First-principles data

## Sb in place of one Al atom in the top plane of the Al(111) surface
RPBE on rescaled rev-vdW-DF2 geometries results
remark: the same calculation in rev-vdW-DF2 missed its lab check on pure metals
reaction energy of Sb-for-Al substitution by SbH3 gas, with 3/2 H2(g) and solid Al as by-products: -0.98 eV
segregation energy relative to the equivalent site 4.7 Å below the surface (negative if this site is favored): -1.06 eV

## Pt in place of one Mo atom 1.4 Å below the Mo(100) surface
RPBE on rescaled rev-vdW-DF2 geometries results
remark: the same calculation in rev-vdW-DF2 missed its lab check on pure metals
E_f(Pt_Mo) with respect to solid Pt and Mo: 0.05 eV
segregation energy relative to the equivalent site 4.6 Å below the surface (negative if this site is favored): -0.14 eV

## one Sc-for-Si substitution 6.1 Å deep in CoSi2(111) with Si termination
rev-vdW-DF2 results
remark: this method missed its lab check on pure metals; the thin clean slab is slightly more stable with its upper planes slid
E_f(Sc_Si) with respect to solid Sc and Si: 0.27 eV

## one boron atom incorporated substitutionally on the titanium sublattice 1.3 Å beneath the C49-TiSi2(021) surface terminated by silicon, axes a < c < b, B relaxes off the site
r²SCAN+rVV10 on rescaled rev-vdW-DF2 geometries results
remark: the same calculation in rev-vdW-DF2 missed its lab check on pure metals; the real surface would probably be partly covered by its own adatoms; a host atom moved far off its site; metastable, as a structure with a displaced host atom lies lower
reaction energy of B-for-Ti substitution by BH3 gas, with 3/2 H2(g) and solid Ti as by-products: 2.54 eV

## Sc-terminated ScSi(010) with one Si atom 2.1 Å below the surface replaced by C, axes c < a < b
RPBE on rescaled rev-vdW-DF2 geometries results
remark: the same calculation in rev-vdW-DF2 missed its lab check on pure metals
substitutional incorporation energy (C supplied by gaseous CH4 minus 2 H2, displaced Si going to crystalline Si): 3.68 eV

## P_Co defect at a site 1.9 Å under the (0001) surface of ferromagnetically ordered Co
RPBE on rescaled rev-vdW-DF2 geometries results
remark: the same calculation in rev-vdW-DF2 missed its lab check on pure metals
substitution energy ΔE_sub (P source: PH3 gas minus 3/2 H2, Co sink: bulk ferromagnetic Co): -0.11 eV
segregation energy relative to the equivalent site 4.0 Å below the surface (negative if this site is favored): 0.19 eV

## In_Co in CoAl(110) (Al/Co-terminated, site depth 0.2 Å), optimized geometry has In off its nominal site
BEEF-vdW on rescaled rev-vdW-DF2 geometries results
remark: the same calculation in rev-vdW-DF2 missed its lab check on pure metals
substitution energy ΔE_sub (In source: InH3 gas minus 3/2 H2, Co sink: bulk ferromagnetic Co): -2.02 eV
segregation energy relative to the equivalent site 4.1 Å below the surface (negative if this site is favored): -3.71 eV

## O_Rh defect 2.2 Å below the Rh(111) surface, optimized geometry has O off its nominal site
BEEF-vdW on rescaled rev-vdW-DF2 geometries results
remark: the same calculation in rev-vdW-DF2 missed its lab check on pure metals
ΔE for host + H2O(g) → host with O replacing one Rh + H2(g) + Rh(s): 3.41 eV
segregation energy relative to the equivalent site 4.3 Å below the surface (negative if this site is favored): -0.26 eV